DFT results

When Mg₂CdS₃ (Cmc2₁) is calculated with r²SCAN, without spin-orbit coupling, over all directions, the average electron effective mass is 0.28 mₑ.
When KAg₂SbS₄ (I4̄2m) is calculated with r²SCAN, without spin-orbit coupling, over all directions, the average electron effective mass is 0.28 mₑ.
When Mg₂TiS₄ (Imma) is calculated with HSE06 with spin-orbit coupling where it matters, over all directions, the average electron effective mass is 0.72 mₑ.
When Tl₂PtI₆ (P2₁/c) is calculated with r²SCAN+rVV10, without spin-orbit coupling, the average electron effective mass is 0.61 mₑ.
We ran HSE06 with spin-orbit coupling where it matters, over all directions on LiBeP (P4/nmm) and found that its average electron effective mass is 0.33 mₑ.
When MgGaAsS (R3m) is calculated with HSE06 with spin-orbit coupling where it matters, over all directions, the average electron effective mass is 0.11 mₑ.